First-principles data

Task: estimate the r2SCAN+rVV10 result for triclinic C10H16N2S4 (P-1, #2).
Answer: calculated bandgap energy 3.16 eV